Computed values

crystal, method, work of interfacial separation [J m⁻²], shortest interatomic distance across the interface [Å], contact potential difference [eV]
PdCoO2 (01-12) covered by W2C (101), r²SCAN+rVV10, 3.23, 1.94, -0.687